DFT results

We ran CCSD(T)//ωB97X-D3(BJ) on the O-loss channel forming SbBr⁻ in DEA to gaseous SbOBr (remark: not checked against measurements) and found that its minimum energy thermochemically required for the reaction at 0 K is 2.90 eV.
We ran r2SCAN-D4//ωB97X-D3(BJ) on the F-loss channel forming CHFBr⁻ in DEA to gaseous CHF2Br (remark: not checked against measurements) and found that its minimum energy thermochemically required for the reaction at 0 K is 3.71 eV.
When the electron-induced heterolytic cleavage IrOBr4 → IrBr4⁺ + O⁻ in the gas phase is calculated with r2SCAN-D4//ωB97X-D3(BJ) (remark: not checked against measurements), the minimum energy thermochemically required for the reaction at 0 K is 10.45 eV.
We ran PBE0-D3(BJ)//ωB97X-D3(BJ) on the gas-phase ion-pair formation e⁻ + InEt → In⁺ + C2H5⁻ + e⁻ (remark: not checked against measurements) and found that its minimum energy thermochemically required for the reaction at 0 K is 8.06 eV.
When the gas-phase dissociative ionization e⁻ + Ir(C5Me5)(cod) → Ir(cod) + C5Me5⁺ + 2 e⁻ (cod: 1,5-cyclooctadiene) is calculated with PBE0-D3(BJ)//ωB97X-D3(BJ) (remark: not checked against measurements), the minimum energy thermochemically required for the reaction at 0 K is 11.68 eV.
We ran ωB97M-V//ωB97X-D3(BJ) on the gas-phase dissociative electron attachment e⁻ + ZrMe4 → ZrMe3⁻ + CH3 (remark: not checked against measurements) and found that its minimum energy thermochemically required for the reaction at 0 K is 2.78 eV.
When the electron-induced cleavage of a free W(CO)5(NH3) molecule into neutral W(CO)5, the NH3⁺ fragment ion and 2 outgoing electrons is calculated with PBE0-D3(BJ)//ωB97X-D3(BJ) (remark: not checked against measurements), the minimum energy thermochemically required for the reaction at 0 K is 11.45 eV.
We ran CCSD(T)//ωB97X-D3(BJ) on the process e⁻ + IrCl2(OH) → IrCl2 + OH⁻ (dissociative attachment, gas phase) (remark: not checked against measurements; a ground state's spin is unsure) and found that its minimum energy thermochemically required for the reaction at 0 K is 0.83 eV.
We ran B2GP-PLYP-D3(BJ)//ωB97X-D3(BJ) on the gas-phase dissociative electron attachment e⁻ + NEt → H2CN⁻ + CH3 (parent molecule: ethylnitrene) (remark: not checked against measurements) and found that its minimum energy thermochemically required for the reaction at 0 K is 0.43 eV.
When the gas-phase ion-pair formation e⁻ + AsH(OMe) → AsH⁻ + OCH3⁺ (rearranged) + e⁻ is calculated with r2SCAN-D4//ωB97X-D3(BJ) (remark: not checked against measurements), the minimum energy thermochemically required for the reaction at 0 K is 9.04 eV.
When the process e⁻ + ZrCl(OH)3 → ZrCl(OH)2 + OH⁻ (dissociative attachment, gas phase) is calculated with ωB97M-V//ωB97X-D3(BJ) (remark: not checked against measurements), the minimum energy thermochemically required for the reaction at 0 K is 3.68 eV.
We ran PBE0-D3(BJ)//ωB97X-D3(BJ) on the gas-phase ion-pair formation e⁻ + LaFCl2 → LaCl2⁺ + F⁻ + e⁻ (remark: not checked against measurements) and found that its minimum energy thermochemically required for the reaction at 0 K is 9.34 eV.
When the gas-phase dissociative electron attachment e⁻ + SnCl3(OMe) → SnCl3 + OCH3⁻ is calculated with B2GP-PLYP-D3(BJ)//ωB97X-D3(BJ) (remark: not checked against measurements), the minimum energy thermochemically required for the reaction at 0 K is 1.57 eV.
When the gas-phase dissociative electron attachment e⁻ + PH2(tBu) → PH2⁻ + tBu is calculated with CCSD(T)//ωB97X-D3(BJ) (remark: not checked against measurements), the minimum energy thermochemically required for the reaction at 0 K is 1.60 eV.
When the gas-phase dissociative electron attachment e⁻ + TeH(SiH3) → Te(SiH3) + H⁻ is calculated with PBE0-D3(BJ)//ωB97X-D3(BJ) (remark: not checked against measurements), the minimum energy thermochemically required for the reaction at 0 K is 2.07 eV.
When the gas-phase ion-pair formation e⁻ + TeCl(NEtMe) → Te(NEtMe)⁺ + Cl⁻ + e⁻ is calculated with r2SCAN-D4//ωB97X-D3(BJ) (remark: not checked against measurements; a ground state's spin is unsure), the minimum energy thermochemically required for the reaction at 0 K is 6.47 eV.
When the HfCl3⁺ + NH2 + 2e⁻ channel in electron ionization of gas-phase HfCl3(NH2) is calculated with CCSD(T)//ωB97X-D3(BJ) (remark: not checked against measurements), the minimum energy thermochemically required for the reaction at 0 K is 12.43 eV.
When the gas-phase EI fragmentation CI2 + e⁻ → [CI]⁺ + I + 2e⁻ is calculated with PBE0-D3(BJ)//ωB97X-D3(BJ), the minimum energy thermochemically required for the reaction at 0 K is 10.88 eV.
We ran ωB97M-V//ωB97X-D3(BJ) on the gas-phase dissociative electron attachment e⁻ + AlCl(OEt) → AlCl + OEt⁻ (remark: not checked against measurements) and found that its minimum energy thermochemically required for the reaction at 0 K is 1.01 eV.
When the Mn(CO)4 + H⁻ channel of DEA to gaseous MnH(CO)4 is calculated with PBE0-D3(BJ)//ωB97X-D3(BJ) (remark: not checked against measurements; a ground state's spin is unsure), the minimum energy thermochemically required for the reaction at 0 K is 1.98 eV.
When the RuClBr2 + Br⁻ channel of DEA to gaseous RuClBr3 is calculated with ωB97M-V//ωB97X-D3(BJ) (remark: not checked against measurements), the minimum energy thermochemically required for the reaction at 0 K is -1.39 eV.
When the Hf(OH)3 + Cl⁻ channel of DEA to gaseous HfCl(OH)3 is calculated with PBE0-D3(BJ)//ωB97X-D3(BJ) (remark: not checked against measurements), the minimum energy thermochemically required for the reaction at 0 K is 1.78 eV.
When the gas-phase ion-pair formation e⁻ + Se2 → Se⁺ + Se⁻ + e⁻ (parent molecule: diselenium) is calculated with CCSD(T)//ωB97X-D3(BJ) (remark: not checked against measurements), the minimum energy thermochemically required for the reaction at 0 K is 10.84 eV.
We ran PBE0-D3(BJ)//ωB97X-D3(BJ) on the gas-phase dissociative electron attachment e⁻ + TaO(OH) → Ta(OH)⁻ + O (remark: not checked against measurements) and found that its minimum energy thermochemically required for the reaction at 0 K is 7.51 eV.